First-principles data

At the r²SCAN level, CaYSi4 in I-4m2 shows an Y 4d electron count per atom (filled states) of 2.2, an yttrium 4d band centre (filled states only, Fermi level at zero) of -2.88 eV, a Si 3p electron count per atom (filled states) of 3.1 and a silicon 3p band centre (filled states only, Fermi level at zero) of -4.26 eV.
According to r2SCAN+rVV10, C6H18FeHgN4S5Sb2 in P-1 has a N 2p electron count per atom (filled states) of 3.7, a centroid of the occupied N 2p PDOS (E<sub>VBM</sub> = 0) of -6.90 eV, a H 1s electron count per atom (filled states) of 0.6, a centroid of the occupied H 1s PDOS (E<sub>VBM</sub> = 0) of -7.13 eV, a Hg 5d electron count per atom (filled states) of 9.9 and a centroid of the occupied Hg 5d PDOS (E<sub>VBM</sub> = 0) of -7.31 eV.